| formula | case | theory | R(Sb-Sb) in the transition-state geometry, new bond [angstrom] | transition-state interatomic distance of the C–Al bond made in the reaction [angstrom] | transition-state interatomic distance of the Sb–C bond broken in the reaction [angstrom] | lower bound on the magnitude of the imaginary frequency at the transition state [cm^-1] |
|---|---|---|---|---|---|---|
| adsorbate-free AlSb(110) | reaction Sb(CH3)3(g) → Sb(CH3)2* + CH3* (dissociative adsorption; Sb(CH3)2 goes to the Sb atom and CH3 to the Al atom) at two bonded surface atoms (bare Al and bare Sb), 1.61 nm² cell | r2SCAN+rVV10 | 3.42 | 2.04 | 2.96 | 127 |